DFT results

| formula | symmetry | case | functional | remark | result |
|---|---|---|---|---|---|
| CaRuCuSi2 | I-4m2 | - | DFT (PBEsol) | - | near-Fermi-level density of states (DOS, window half-width ≈ 0.2 eV) 0.549 states/eV per atom; shear modulus (VRH average) 61.65 GPa; Hill Young's modulus E_H 157.7 GPa; elastic constant C11 182.8 GPa; elastic constant C12 74.71 GPa; elastic constant C13 91.59 GPa |
| strontium iron rhodium arsenide SrFeRhAs2 | I-4m2 | (100) face, t_film = 7.9 Å | DFT (PBEsol) | doubtful | near-Fermi-level density of states (DOS, window half-width ≈ 0.2 eV) 0.516 states/eV per atom; spin polarization P close to the Fermi level -0.32 %; largest local spin magnetic moment μ_spin 2.001 μ_B |
| TiHg | - | (101) film, about 14 Å thick, with Ag for the outermost Hg | HSE06 hybrid DFT | - | near-Fermi-level density of states (DOS, window half-width ≈ 0.2 eV) 0.417 states/eV per atom; spin polarization P close to the Fermi level 17.68 %; largest local spin magnetic moment μ_spin 1.676 μ_B |
| intermetallic In6GaBi2 (001) surface | C2/m | t_film = 7.9 Å | DFT-LDA | - | near-Fermi-level density of states (DOS, window half-width ≈ 0.2 eV) 0.430 states/eV per atom |
| platinum palladium silver boride PtPdAgB | R3m | - | r2SCAN+SOC | - | near-Fermi-level density of states (DOS, window half-width ≈ 0.2 eV) 0.215 states/eV per atom; mean Fermi velocity ⟨v_F⟩ 7.405 10⁵ m/s |
| intermetallic CoNi2Al4 (100) surface | C2/m | t_film = 4.4 Å | r2SCAN meta-GGA | - | near-Fermi-level density of states (DOS, window half-width ≈ 0.2 eV) 0.416 states/eV per atom |
| intermetallic ZrTi4Mn (010) surface | C2/m | t_film = 8.9 Å | HSE06 hybrid DFT | - | near-Fermi-level density of states (DOS, window half-width ≈ 0.2 eV) 0.699 states/eV per atom |
| intermetallic RuIr5 (110) surface | P4/mmm | t_film = 5.7 Å | HSE06 hybrid DFT | doubtful | near-Fermi-level density of states (DOS, window half-width ≈ 0.2 eV) 0.882 states/eV per atom |